Calculations on GaCo₄Ge₃ in R3 with DFT-r2SCAN yield a maximum local moment m_max of 0.89 Bohr magnetons, a net magnetization of 0.36 T, a magnitude of the spin polarisation P at the Fermi energy of 100 % and a magnetic energy difference ΔE = E_other − EFM (lowest-energy other order) of 15 meV per magnetic atom.

Calculations on LiVMoO6 in C2/m with r²SCAN+rVV10 yield a compression modulus of 52 GPa.

With r²SCAN+rVV10, we obtain for Be₄PoSe₃ in P3m1 a compression modulus of 71 GPa.

Calculations on Ta₂AlO₆ in P4₂/mnm with DFT-r2SCAN yield a calculated density of 8.36 g/cc, a formation energy ΔEcp relative to the most competing phases of 34 meV per atom and a cohesive energy per atom of 7.13 eV per atom.

With DFT-r2SCAN, we obtain for Lu2Mo3O12 in P-421m a shear modulus μ of 37 GPa and a Young's modulus of 94 GPa.

With DFT-HSE06, we obtain for MoW₁₈S₃₅ in P3m1 a calculated Eg of 1.30 eV.

With DFT-HSE06, we obtain for AlScN₂ in R3̄m an E_form of -1.62 eV per atom.

With DFT-r2SCAN, we obtain for LiIn5Se8 in R-3m a calculated min. direct gap of 0.40 eV.

Calculations on Al₃BaLiN₄ in I4₁/a with DFT-HSE06 yield a calculated min. direct gap of 3.83 eV.

With r²SCAN+rVV10, we obtain for ReCu₂Cl₆ in P1̄ an E_form of -0.80 eV per atom.

Calculations on MoAs₂S in P1̄ with DFT-r2SCAN yield a magnetic moment per atom of 0.00 μB/atom.

With DFT-HSE06, we obtain for Sr4GaSn11O16 in P1 a volume of 18.6 Å^3/atom.